| Crystal | Case | Functional | Remark | Result |
|---|---|---|---|---|
| hydroxylated hexagonal La2O3(0001) surface with 10.0 OH/nm² | reaction OH* + aniline → NHPh* + H2O (surface group's replacement), cell cross-section 1.20 nm² parallel to the surface | rev-vdW-DF2//r2SCAN+rVV10 | not checked against measurements; the product isn't quite the equation's | reaction energy (from the separated reactants to the separated products) 0.61 eV; reaction energy (from the separated reactants to the adsorbed products, before desorption) -0.10 eV; desorption energy of the gaseous product 0.72 eV |
| H-transfer step from adsorbed CH3CH2CH2CH2 to the Ir(100) surface, CH3CH2CH2CH2* → CH3CH2CHCH2* + H* | - | rev-vdW-DF2 | not checked against measurements | reaction energy (each species adsorbed separately) -0.60 eV |
| CH2C(CH)CH2_ads → CH2C(C)CH2_ads + H_ads on aluminum-terminated NiAl(100) | - | rev-vdW-DF2 | not checked against measurements | reaction energy (each species adsorbed separately) 0.43 eV |
| Zr(CH3O)(CH3)* → Zr(CH3O)* + CH3* step on Al-terminated D0₂₃ ZrAl3(110) | - | r2SCAN+rVV10//rev-vdW-DF2 | this method puts whole depositions too far uphill | reaction energy (each species adsorbed separately) 0.39 eV |
| reaction Ni(dmap)* → Ni* + dmap* on Ni/Si-terminated NiSi(010) (axes b < a < c) | dmap: 1-dimethylamino-2-propoxide | r2SCAN+rVV10//rev-vdW-DF2 | this method puts whole depositions too far uphill | reaction energy (each species adsorbed separately) 0.21 eV |
| otherwise hydrogen-terminated Ge(001) 2x1 surface | reaction B(C2H5)2* → BH(C2H5)* + C2H4(g) (β-hydride elimination; the group's β H atom goes to the B atom that bore the alkyl) at the two atoms of one dimer (Ge-B(C2H5)2 and Ge-H), cell cross-section 2.56 nm² parallel to the surface | HSE06-D3(BJ)//r2SCAN+rVV10 | not checked against measurements | reaction energy (to the separated products) 1.78 eV |
| CH3OH* → CH3* + OH* on Mo(110) precovered with 5.3 Cl atoms/nm² | 1.12 nm² of surface per periodic cell | r2SCAN+rVV10//rev-vdW-DF2 | not checked against measurements; the layer rearranges into a higher form than its reference, and a lower one may exist | reaction energy (each species adsorbed separately) -1.33 eV |
| reaction Cu(dmap)2* → Cu(CH3N(CH3)CH2C(CH3)O)(dmap)* + H* on Al/Cu-terminated η2-CuAl(001) (axes b < c < a) | dmap: 1-dimethylamino-2-propoxide | r2SCAN+rVV10//rev-vdW-DF2 | this method puts whole depositions too far uphill | reaction energy (each species adsorbed separately) 0.83 eV |
| elementary step CHCCHCCF2* → CCCHCCF2* + H* on the Al/Cu-terminated θ-CuAl2(101) surface | - | optB88-vdW//rev-vdW-DF2 | not checked against measurements | reaction energy (each species adsorbed separately) 0.25 eV |
| the reaction Hf(MeCp)2N* → Hf(MeCp)2* + N* on Hf/N-terminated HfN(100) | - | optB88-vdW//rev-vdW-DF2 | this method puts whole depositions too far uphill; an adsorbate's ring lies on the surface, and has nearly left its metal | reaction energy (each species adsorbed separately) 2.40 eV |
| surface step NH3* + Cl* → NH2* + HCl* on an Rh(211) slab carrying 5.6 preadsorbed Cl atoms per nm² | 1.07 nm² of surface per periodic cell | RPBE//rev-vdW-DF2 | not checked against measurements | reaction energy (each species adsorbed separately) 1.15 eV |
| hydroxylated β-Ga2O3(010) with 5.8 terminal and 5.8 bridging OH/nm² | reaction O-Sn(iPr)(NMe2)2* + H2O → O-Sn(iPr)(NMe2)(OH)* + HNMe2 (co-reactant's ligand exchange; following O-H* + Sn(iPr)(NMe2)3 → O-Sn(iPr)(NMe2)2* + HNMe2; the grafted Sn is bonded to one O and two OH of the surface), cell cross-section 1.37 nm² parallel to the surface | HSE06-D3(BJ)//r2SCAN+rVV10 | not checked against measurements; other bonds change too; the reference surface relaxed to a lower form | reaction energy (from the separated reactants to the separated products) 0.23 eV; desorption energy of the gaseous product 0.65 eV |